Computed values

compound, symmetry, system, method, remark, result
PtNiAg2Al6, #38, -, BEEF-vdW, doubtful: it includes the strain energy of another functional's geometry, E_f -0.24 eV per atom
La2Pd4Pt2Si, #12, -, DFT-r2SCAN, -, electronic DOS in a window of about ±0.2 eV centered on the Fermi energy 0.389 states/eV per atom
Sr3In2O4Te2, #166, at a pressure of 3 GPa, rVV10, -, atomic volume 19.8 Å3/atom
Fe3NiSi4, #146, -, DFT-r2SCAN, -, electronic DOS in a window of about ±0.2 eV centered on the Fermi energy 0.266 states/eV per atom; spin polarization around the Fermi energy -54.95 %; largest local spin magnetic moment μ_spin 0.769 μ_B